Te_As at the As core of the vacancy-type Frank partial dislocation in GaAs (F-43m) ((111) stacking fault bounded by a 1/3⟨111⟩ partial running along ⟨110⟩, minimum-energy core found, linear defect density 1 per 16.0 Å) was studied in DFT-r2SCAN, where its nearest-neighbour distance of Te in the bulk, charge state +1 equals 2.68 Å and its Lowdin charge of Te, bulk defect in charge state +1 equals 0.30 e.